Calculated properties

r2SCAN predicts that O at N's lattice site in an m-HfO2(001) stack between TiN(111) electrodes (at a depth of 3.5 Å into the electrode from interface 1, bonded to 6 Ti, 6.3×10¹³ cm⁻²) (remark: one site in one model; not checked against measurements) has a formation energy at the electrode's Fermi level (against O2 molecules and N2 molecules) of -1.68 eV. LAK predicts that the O site occupied by Cl in a stack of amorphous HfO2 between two TaN(001) contacts with an extra 4.8 O per nm² (2.0 angstrom from the electrode's outer atomic plane at interface no. 1, bonding partners 2 Hf and 1 Ta, 8.0×10¹³ per square centimetre) (remark: one site in one model; includes a wider rearrangement of the stack; not checked against measurements) has a formation energy at the electrode's Fermi level (against Cl2 molecules and O2 molecules) of 3.69 eV. LAK gives N-for-O substitution in the TiN(001)/a-Al2O3/TiN(001) stack (2.1 angstrom from the electrode's outer atomic plane at interface no. 1, bonding partners 3 Al and 1 Ti, 8.6×10¹³ per square centimetre) (remark: one site in one model; includes a wider rearrangement of the stack; not checked against measurements) a formation energy at the electrode's Fermi level (against N2 molecules and O2 molecules) of 2.75 eV. r2SCAN gives La at Zr's lattice site in an m-ZrO2(010) stack between TiN(001) electrodes (2.7 angstrom from the electrode's outer atomic plane at interface no. 1, bonding partners 1 N and 6 O, 9.2×10¹³ per square centimetre) (remark: one site in one model; not checked against measurements) a formation energy at the electrode's Fermi level (against double hcp La and hcp Zr) of -0.19 eV. r2SCAN predicts that O on N's site in a stack of orthorhombic Hf0.5Zr0.5O2 between TiN(111) electrodes with 5.6 more O per nm² (at a depth of 1.1 Å into the electrode from interface 1, bonded to 6 Ti, 6.3×10¹³ cm⁻²) (remark: one site in one model; not checked against measurements) has a formation energy at the electrode's Fermi level (against O2 molecules and N2 molecules) of -1.26 eV. HSE06 gives the O site occupied by F in a stack of amorphous Al2O3 between two TaN(001) contacts with an extra 4.8 O per nm² (amorphous Al2O3 region, 8.9 Å away from the last atomic plane of the electrode at interface 1, bonded to 3×Al, 8.0×10¹³ cm⁻²) (remark: one site in one model; includes a wider rearrangement of the stack; a lone defect's would differ; not checked against measurements) a formation energy at the electrode's Fermi level (against F2 molecules and O2 molecules) of 0.30 eV. r2SCAN predicts that an O vacancy in an Mo(110)/amorphous Al2O3/Mo(110) stack with 6.2 more O per nm² (1.2 angstrom from the electrode's outer atomic plane at interface no. 1, bonding partners 1 Al and 3 Mo, 8.9×10¹³ per square centimetre) (remark: one site in one model; not checked against measurements) has a formation energy at the electrode's Fermi level (against O2 molecules) of 3.91 eV, a scavenging energy to move this site's O into the electrode (negative if favourable) (between the electrode's inner atoms) of 2.77 eV and an energy to move this site's O to the nearer interface (negative if favourable) of -0.86 eV. r2SCAN gives H interstitial in an Pt(111)/amorphous HfO2/Pt(111) stack (3.0 Å into the electrode, measured from interface 1, 9.9×10¹³/cm²) (remark: one site in one model; not checked against measurements) a formation energy at the electrode's Fermi level (against H2 molecules) of 0.40 eV. LAK gives La on Ta's site in a stack of amorphous Ta2O5 between TiN(001) electrodes with 5.2 more O per nm² (amorphous Ta2O5 region, 10.3 Å away from the last atomic plane of the electrode at interface 1, bonded to 7×O, 8.6×10¹³ cm⁻²) (remark: one site in one model; includes a wider rearrangement of the stack; a lone defect's would differ; not checked against measurements) a formation energy at the electrode's Fermi level (against double hcp La and bcc Ta) of -0.58 eV. LAK predicts that C-substituted O site in an a-HfO2 stack with W(110) electrodes on both sides and 6.2 more O per square nanometre (1.0 angstrom from the electrode's outer atomic plane at interface no. 1, bonding partners 1 Hf and 2 W, 8.8×10¹³ per square centimetre) (remark: one site in one model; not checked against measurements) has a formation energy at the electrode's Fermi level (against graphite and O2 molecules) of 4.39 eV. LAK predicts that an N vacancy in a stack of amorphous HfO2 and amorphous SiO2 between TiN(001) electrodes with 1.7 more O per nm² (4.2 Å inside the electrode from interface 1 (with the amorphous HfO2), at a site bonded to 6 Ti, 8.6×10¹³ per cm²) (remark: one site in one model; not checked against measurements) has a formation energy at the electrode's Fermi level (against N2 molecules) of 2.81 eV. PBEsol predicts that W on Hf's site in a stack of orthorhombic Hf0.5Zr0.5O2 between W(001) electrodes (site 1.7 Å from the electrode's outer plane (interface 1), 6 O neighbours, 7.5×10¹³ /cm²) (remark: one site in one model; the defect moves or rebonds away from this site; includes another atom's leaving its site; not checked against measurements) has a formation energy at the electrode's Fermi level (against bcc W and hcp Hf) of 2.28 eV.